DFT results

- Si(100)-(2×1), with one OH and one H on each dimer, and every OH on the same side of the row, reaction O-H* + Ru(tmm)(CO)3 → O-Ru(CO)3(tmm·H)* (Ru(tmm)(CO)3 = tricarbonyl(trimethylenemethane)ruthenium), 1.18 nm² cell: r²SCAN+rVV10 length of the new H-C bond in the product 1.09 Å, length of the new Ru-O bond in the product 2.08 Å
- methylated amorphous SiO2 (a model of SiOCH), with 2.8 Si-CH3 and 1.4 OH per nm², carrying the product of Mo(CO)6 → Mo(CO)5* + CO, reaction Mo(CO)5* + H2 → Mo(CO)5(H2) (which leaves the surface), 10 Pa gas pressure, 1.45 nm² cell: transition-state theory on HSE06-D3(BJ)//r²SCAN+rVV10 (remark: not checked against measurements; one patch of a glass that a learned potential made; the slab may have a lower form) log10 of the net turnover frequency in s⁻¹ at 150 °C, neglecting competing reactions -0.9, log10 of the net turnover frequency in s⁻¹ at 250 °C, neglecting competing reactions 0.1, log10 of the net turnover frequency in s⁻¹ at 350 °C, neglecting competing reactions 0.8, log10 of the net turnover frequency in s⁻¹ at 450 °C, neglecting competing reactions 1.3
- clean Ru(0001) surface, reaction HfCl4 → HfCl3* + Cl* at a full inhibitor layer of p-toluidine (bound by toluidine → C7H8N* + ½ H2; 1.9 per nm²), 10 Pa gas pressure, 1.57 nm² cell: transition-state theory on r²SCAN+rVV10 (remark: not checked against measurements; an unconfirmed saddle; the inhibitors move aside, over an unknown barrier; the product can fall back, so it assumes a further step that takes 1 s; the top may be a constrained point on the way into the layer; with estimated vibrations) log10 of the net turnover frequency in s⁻¹ at 150 °C, neglecting competing reactions 1.1, log10 of the net turnover frequency in s⁻¹ at 250 °C, neglecting competing reactions -1.5, log10 of the net turnover frequency in s⁻¹ at 350 °C, neglecting competing reactions -3.4
- pristine cubic TaN(100), distorted, reaction MoCl5 → MoCl4* + Cl*, 10 Pa gas pressure, 1.54 nm² cell: transition-state theory on rev-vdW-DF2//r²SCAN+rVV10 (remark: this method missed its lab check on sticking probabilities; from a constrained structure, not a true saddle; the ideal slab's distortion is peculiar to this cell; with estimated vibrations) decadic logarithm of the reverse reaction rate constant, k in s⁻¹, at 250 °C 2.2